DFT results

We ran RPBE//rev-vdW-DF2 on Ir(hfac) adsorbed on Ir(100) (hfac: hexafluoroacetylacetonate) (remark: the same calculation in rev-vdW-DF2 missed its lab check) and found that its formation energy E_f with respect to solid iridium and gaseous H2O, CH4, HF and H2 is 12.26 eV.